First-principles data

DFT-r2SCAN predicts that the Be-B pair (Be_{Si}–B_{Si}) in 4H-carborundum (No. 186) (4H polytype, charge -1, C1 symmetry, atom: the defect's B, with 4 C as neighbours) has a highest single-atom vibrational wavenumber with all other atoms frozen of 778 1/cm, an Einstein-oscillator wavenumber ν̃_E for one atom vibrating along its second-stiffest axis in an otherwise rigid lattice of 653 1/cm and a lowest vibrational wavenumber from the single-atom partial Hessian (all other atoms frozen) of 429 1/cm.

DFT-r2SCAN gives the vacancy-N pair (V_{O}–N_{O}) in cuprite (red copper oxide) (charge -1, Cs but nearly C3v symmetry, atom: the defect's N, with 4 Cu as neighbours) (remark: the structure may be metastable in r2SCAN) a highest single-atom vibrational wavenumber with all other atoms frozen of 661 1/cm, an Einstein-oscillator wavenumber ν̃_E for one atom vibrating along its second-stiffest axis in an otherwise rigid lattice of 644 1/cm and a lowest vibrational wavenumber from the single-atom partial Hessian (all other atoms frozen) of 633 1/cm.

RPBE at r2SCAN's lattice gives the S-B pair (S_{N}–B_{Al}) in wurtzite aluminium nitride (No. 186) (charge -1, Cs symmetry, atom: the defect's B, with 3 N and 2 Al as neighbours) an ωE (stiffest axis, all other atoms clamped, 72-site cell, 1 k-point) of 648 1/cm.

DFT-r2SCAN gives the Cl-Ag pair (Cl_{Te}–Ag_{Cd}) in zinc-blende cadmium(II) telluride (charge 0, C3v symmetry, atom: the defect's Cl, with 3 Cd as neighbours) a highest single-atom vibrational wavenumber with all other atoms frozen of 135 1/cm, an Einstein-oscillator wavenumber ν̃_E for one atom vibrating along its second-stiffest axis in an otherwise rigid lattice of 133 1/cm, a lowest vibrational wavenumber from the single-atom partial Hessian (all other atoms frozen) of 93 1/cm and an ωE (stiffest axis, all other atoms clamped, 64-site cell, 1 k-point) of 136 1/cm.